Crystal, Case, Functional, Remark, net Ni growth per cycle at 100 °C [atoms/nm²], net Si growth per cycle at 100 °C [atoms/nm²], net Ni growth per cycle at 200 °C [atoms/nm²], net Si growth per cycle at 200 °C [atoms/nm²], net Ni growth per cycle at 300 °C [atoms/nm²], net Si growth per cycle at 300 °C [atoms/nm²]
"thermal ALD sequence Ni(PF3)4 → SiHCl3 → H2 for NiSi on NiSi(010) with mixed Ni/Si termination, axes b < a < c", "doses: 10 Pa for 2 s then 100 Pa for 10 s then 100 Pa for 10 s, with 5 s purges", a mean-field microkinetic model on r2SCAN+rVV10//rev-vdW-DF2 (worse than guessing on published processes), "this model missed its lab check; some by-products' volatility is assumed; saturation is unsure, as dense layers rebuild the surface; no growth of NiSi; that may be false, as this functional puts deposition too far uphill", 0.00, 0.00, 0.00, 0.00, 0.00, 0.00